| Formula | Space group | System | Theory | Remark | Result |
|---|---|---|---|---|---|
| Ir | Fm3̄m | loosely packed step along the [112̄] direction on the (111) facet, not reconstructed, height of one monolayer | RPBE on rescaled PBEsol geometries | the same calculation in r2SCAN+rVV10 missed its lab check | step-edge energy per unit length normalised by that of the close-packed B-type edge (triangular microfacet) 1.30; isolated-step energy per unit length (extrapolated from terrace widths of 5.4 to 13.6 Å) 237.9 meV/Å |
| Al | Fm3̄m | [010] step on the (100) surface, not reconstructed, height of one monolayer | LDA on rescaled PBEsol geometries | the same calculation in r2SCAN+rVV10 missed its lab check; not converged with the slab's thickness or the k-mesh | step energy per unit length normalized to that of the step along [011] 1.35; isolated-step energy per unit length (extrapolated from terrace widths of 6.0 to 14.1 Å) 62.4 meV/Å |